DFT results

DFT-r2SCAN run on Fe3Ru3Ag [Cm] finished: density = 10.17 g/cm³, energy above competing phases = 92 meV/atom, cohesive energy = 5.02 eV/atom, states at Fermi level = 0.69 per eV per atom